Calculated properties

O vacancy decorated with H and F near the interface of amorphous SiO$_{2}$ on amorphous InGaZnO$_{4}$, distance from interface 1 into the amorphous InGaZnO$_{4}$: 2.2 Å by r2SCAN (remark: one site in one model; a lower structure may be missing; not checked against measurements) => passivation reaction energy (negative if exothermic) exchanging atoms with H2 molecules and F2 molecules (Fermi level at mid-gap of amorphous InGaZnO4) -5.34 eV, passivation reaction energy (negative if exothermic) from HF (Fermi level at mid-gap of amorphous InGaZnO4) -2.52 eV